Simulation summary

La₂ZrScGe₂ in Immm, orthorhombic | PBEsol | volume: 24.6 Å³/atom
Si₃N in P6₃22, hexagonal | HSE06 | calculated band gap: 0.00 eV
SrIn₃ in R3̄m, rhombohedral | PET-OMat-S (machine-learned potential) (remark: doubtful: it relaxed to a cell whose proportions differ from the given one's by over 8%) | formation energy: -0.29 eV/atom
Y₃Ni₂O₆ in I4/mmm, tetragonal | MACE-MPA-0 (machine-learned potential) | lowest optical phonon at the zone centre (negative if imaginary): 46.12 cm⁻¹
Li3UO4 in I4/mmm, +3% uniaxial strain along [100] | PET-OMat-S (machine-learned potential) | lowest optical phonon at the zone centre (negative if imaginary): 102.6 cm⁻¹
CaMg₂Ag₂ in I4/mmm, tetragonal | PET-MAD-S 1.6 (machine-learned potential) | elastic constant C44: 20.02 GPa | Poisson's ratio (Hill average): 0.360
V₅Mo₂ in R3̄m, rhombohedral | PET-OMat-S (machine-learned potential) | elastic constant C44: 48.66 GPa | Poisson's ratio (Hill average): 0.427 | longitudinal speed of sound in a polycrystal: 5.552 km/s | transverse speed of sound in a polycrystal: 1.979 km/s | elastic Debye temperature: 277.4 K
HfTaF₆ in Fm3̄m, cubic | PBEsol (remark: doubtful: a missing or small moment may come from starting with too little spin, or none) | lowest optical phonon at the zone centre (negative if imaginary): 88.44 cm⁻¹
W5Cu in Cmmm, on the lattice of W5Ag | HSE06 | calculated band gap: 0.00 eV
ordered Si₀.₅Ge₀.₅ in P6̄m2, hexagonal | HSE06 | calculated band gap: 0.94 eV; vs experiment: Si0.5Ge0.5 (alloy, amorphous): optical gap 1.45 eV (film, hydrogenated a-Si,Ge:H, about 50 at.% Ge, glow discharge, Tauc plot)
MoO₃ in P6₃22, hexagonal | HSE06 | calculated band gap: 1.51 eV; vs experiment: MoO3 (Pnma): optical gap 3.0 eV (optical absorption)
WRh4 in I4/m, on the lattice of CrRh4 | PET-OMat-S (machine-learned potential) | lowest optical phonon at the zone centre (negative if imaginary): 150.4 cm⁻¹